Simulation summary

Formula  Space group  Case  Functional  Mean distance from N to 3 C neighbours (for the other of the defect's two N) [Å]  Mean distance from N to 3 C neighbours (for one of the defect's two N) [Å]
carbon  Fd-3m, no. 227  pair made of substitutional N and substitutional N (N_C–N_C), charge +1, D3d symmetry  PBEsol at r2SCAN's lattice  1.476  1.476